First-principles data

- HfZr2TiO8 (P-1): GGA-PBEsol average bond length from Zr to its 6 closest atoms 2.092 angstrom